Calculated properties

compound	case	theory	remark	¹⁷O C_Q [MHz]
low-density amorphous InGaZnO₄ (4.75 g/cm³)	O atom (bonded to 3 Zn at 1.85 to 1.91 Å), defect-free, quenched sample 7	LAK on r2SCAN geometries	such values missed their lab check; a learned potential made the glass	3.85